Sb2Te2Se [R3m], temperature: 300, doping: 20 by r2SCAN → two-signed Seebeck coefficient at 300 K 0 μV/K